Crystal & Symmetry & System & Theory & Calculated largest E$_{g}$ near the Fermi energy [eV] & Calculated ε(lowest unoccupied) − ε(highest occupied) [eV] & lab value \\
\hline
BiSb3Te6 & - & I substituting for Te (site 2 of 6) in a sheet, 1 in 12 & r²SCAN & 0.778 & 0.000 & - \\
stannite Cu2CdSnS4 & I-42m & - & PW91 & 0.453 & 0.035 & band gap = 1.29 eV (stannite, direct) \\